DFT results

Task: estimate the DFT (r2SCAN) result for Lu₂IrIn in Fm3̄m.
Answer: G 34 GPa and E-modulus 93 GPa

Q: What does DFT (r2SCAN) give for the Zr₂BN (001) surface in P4/mmm?
A: The specific surface energy is 1.74 J m-2.

Task: estimate the DFT (r2SCAN) result for Mg3(BO3)(OH)3 in P63/m (remark: with most of the surface rearranged).
Answer: elongation of the equilibrium morphology 1.101, flatness of the Wulff construction 1, percentage of total facet area from the dominant form in the equilibrium morphology 59 %, average surface energy γ_avg of the Wulff particle 0.61 J m-2, 5 nm particle formation energy -2.256 eV per atom and Wulff crystal sphericity 0.92

Task: estimate the hybrid DFT (HSE06) result for LiBiGe3Te5 in Cm.
Answer: calculated VBM–CBM gap 1.04 eV

Task: estimate the DFT (PBEsol) result for La₄Au in C2/m.
Answer: magnetic moment per atom 0.00 μ_B/atom

Task: estimate the r2SCAN+rVV10 result for ZnAlON in Pmn2₁.
Answer: cell volume per atom 10.9 Å³ per atom

Q: What does r2SCAN+rVV10 give for δ-strontium metasilicate?
A: The energy separation to the next conduction band at the CBM is 1.40 eV, the closest approach in energy of the top valence band to the next lower band around the VBM is 0.11 eV, the hole effective mass in the lightest direction is 1.21 m₀, the splitting between the spin-up and spin-down valence band maxima is 0.00 eV and the energy separation to the next band at the valence band maximum is 0.32 eV.

Task: estimate the DFT (r2SCAN) result for the (100) surface of YMgCu10 in Pmmm.
Answer: specific surface energy 1.49 J m-2

Q: What does hybrid DFT (HSE06) give for SrTa₂O₃(PO₄)₂ in R3̄m?
A: The calculated direct band gap is 4.22 eV and the calculated band gap with SOC is 4.15 eV.

Task: estimate the B3LYP result for InAl₂₆P₂₇ in F4̄3m.
Answer: magnetic moment per atom 0.00 μ_B/atom

Task: estimate the DFT (r2SCAN) result for Ta₅AuS in F4̄3m.
Answer: G 83 GPa and E-modulus 218 GPa

Q: What does DFT (r2SCAN) give for the neutral O vacancy (V_{O}) in gadolinium oxytelluride in I4/mmm (O-rich growth conditions)?
A: The ΔEf is 6.70 eV.

Q: What does DFT (r2SCAN) give for interstitial N (Nᵢ) in Zr₂AlC MAX phase?
A: The binding energy of a single interstitial N atom is 1.76 eV, the effective volume of one added nitrogen atom is 0.7 Å^3 and the N-induced change in net cell magnetic moment (one atom added) is 0.00 μ_B.

Q: What does r2SCAN+rVV10 give for BiSc₂O₂ in I4/mmm?
A: The compression modulus is 89 GPa.

Q: What does DFT (r2SCAN) give for Sc₄AsTe₃ in Cmmm?
A: The formation energy from the elements is -1.39 eV per atom.

Q: What does DFT (r2SCAN) give for VSiO₃ in C2/c?
A: The compression modulus is 151 GPa.